First-principles data

Task: estimate the transition-state theory on r2SCAN+rVV10 (no better than guessing on published processes) result for the initial uptake of bis(N,N'-diisopropylacetamidinato)manganese with no inhibitor on bare TiN(100) versus amorphous SiO2 with 4.1 OH per nm² (precursor at 10 Pa) (remark: this method missed its lab check on sticking probabilities; first steps on ideal surfaces, not a film's selectivity; one patch of a glass that a learned potential made; the slab has a lower form; this approach missed its lab check on selectivity; uptake on SiO2 may be too high; uptake on TiN(100) may be too high).
Answer: log10 of the uptake rate on TiN(100) over that on SiO2 (150 °C) 0.0 and log10 of the uptake rate on TiN(100) over that on SiO2 (250 °C) 0.0